DFT results

formula, symmetry, method, result, experiment
NaCaBiTi3O3F12, Cc, "r²SCANh, of the electrons alone, at long wavelengths", refraction index 1.655; optical birefringence 0.192, -
cadmium iodate, P21, r²SCAN+rVV10, magnetic moment per atom 0.0 μB/atom, -
molybdenum dibromide dioxide, Cm, DFT (r2SCAN), ΔE_f -1.4 eV per atom, "MoO2Br2 (phase not stated): formation enthalpy -150.4 kcal/mol, or -1.304 eV/atom (298 K)"
ZnBe3Se4, Pmn21, DD-RSH-CAM with spin-orbit coupling, computed DD-RSH-CAM minimum direct gap minus fundamental gap 0.11 eV, -